DFT results

Al5Ba4SiAsO12 in No. 82; DFT (r2SCAN); shear modulus: 42 GPa; Young's modulus: 109 GPa
La12OCl34 in No. 6; DFT (r2SCAN); formation energy: -2.81 eV per atom
Bi2Sc3N2 in No. 166; r2SCAN+D4; bulk modulus: 66 GPa
T′-Nd2CuO4 in I4/mmm, (103) surface, on: anion; DFT (r2SCAN); adsorption energy of H on an anion: -1.79 eV